Gold on the aluminum site (Au_Al) in 2H-AlN (charge 0, spin 1, about C1 symmetry, nucleus: Al with 4 N at 1.87 to 1.89 Å, 3.22 Å from the atom with the most spin) was studied in HSE06 (remark: the isotropic part lacks core polarization), where its principal ²⁷Al hyperfine value (smallest in size) equals -6.62 MHz, its principal ²⁷Al hyperfine value (middle in size) equals -7.41 MHz and its principal ²⁷Al hyperfine value (largest in size) equals -7.90 MHz.
Al on Ga's site next to Li on Ga's site in β-Ga2O3 [C2/m] (charge -1, spin 1/2, on the Ga site with 4 O at a mean 1.84 Å and the Ga site with 6 O at a mean 2.00 Å, about C1 symmetry, nucleus: Al with 6 O at 1.78 to 2.05 Å, part of the defect, 4.31 Å from the atom with the most spin) was studied in HSE06 (remark: the isotropic part lacks core polarization), where its principal ²⁷Al hyperfine value (smallest in size) equals -0.10 MHz, its principal ²⁷Al hyperfine value (middle in size) equals -0.81 MHz and its principal ²⁷Al hyperfine value (largest in size) equals -0.91 MHz.
Al on Zr's site next to Ta on Hf's site in HfZrO4 [Pc] (polar orthorhombic phase, Hf and Zr in alternate (001) planes, charge +1, spin 1/2, about C1 symmetry, nucleus: Al with 6 O at 1.92 to 1.98 Å, part of the defect, 1.96 Å from the atom with the most spin) was studied in HSE06 (remark: a lower, rearranged state exists; the isotropic part lacks core polarization), where its principal ²⁷Al hyperfine value (smallest in size) equals -23.2 MHz, its principal ²⁷Al hyperfine value (middle in size) equals -25.9 MHz and its principal ²⁷Al hyperfine value (largest in size) equals -26.3 MHz.
Al on Si's site next to B on Si's site in β-Si3N4 [P63/m] (charge -1, spin 1/2, about Cs symmetry, nucleus: Al with 4 N at 1.82 to 1.90 Å, part of the defect, 1.9 Å from the atom with the most spin) was studied in HSE06 (remark: the isotropic part lacks core polarization), where its principal ²⁷Al hyperfine value (smallest in size) equals -24.9 MHz, its principal ²⁷Al hyperfine value (middle in size) equals -25.4 MHz and its principal ²⁷Al hyperfine value (largest in size) equals -26.2 MHz.
Within HSE06, the zinc-vacancy pair (Zn_Al–v_O) in corundum (Al2O3) (charge 0, spin 1/2, about C1 symmetry, nucleus: Al with 5 O at 1.83 to 1.95 Å, 3.09 Å from the atom with the most spin) (remark: the isotropic part lacks core polarization) is found to have a principal ²⁷Al hyperfine value (smallest in size) of 122 MHz, a principal ²⁷Al hyperfine value (middle in size) of 122 MHz and a principal ²⁷Al hyperfine value (largest in size) of 160 MHz.
The aluminum-tantalum pair (Al_Zr–Ta_Zr) in monoclinic ZrO2 (charge +1, spin 1/2, about C1 symmetry, nucleus: Al with 6 O at 1.85 to 2.07 Å, part of the defect, 2.07 Å from the atom with the most spin) was studied in HSE06 (remark: a lower, rearranged state exists; the isotropic part lacks core polarization), where its principal ²⁷Al hyperfine value (smallest in size) equals -15.0 MHz, its principal ²⁷Al hyperfine value (middle in size) equals -17.6 MHz and its principal ²⁷Al hyperfine value (largest in size) equals -17.7 MHz.